Simulation summary

substitutional carbon (C_O) with additional hydrogen near the a-SiO₂/a-InGaZnO₄ heterointerface (4.0 Å into the amorphous InGaZnO4 from interface 1) was studied in hybrid DFT (HSE06) (remark: one site in one model; the passivant doesn't stay bonded at the defect; its depth differs with its charge), where its total spin magnetisation in charge state +6 equals 1 Bohr magnetons and its max. Hirshfeld spin per atom (C, q = +6) equals 0.28 Bohr magnetons.
An In atom (bonded to 5 O; 3.91 Å from the defect) at an O vacancy holding one H (charge -1; as H on metal; the missing O was bonded to 1 In and 2 Ga; nearest metals Ga at 1.8 Å, In at 2.4 Å, Ga at 2.8 Å, In at 3.4 Å and Ga at 3.5 Å) in amorphous InGaZnO_x (In/Ga/Zn molar ratio 3/2/1) was studied in HSE06 on r2SCAN geometries (remark: such values missed their lab check, which had only other elements; a learned potential made the glass; it may ionize in a larger cell; metals trap two of the electrons, and in HSE06 such forms are almost never as stable as charge +1), where its ¹¹⁵In quadrupolar coupling constant C_Q equals 254 MHz.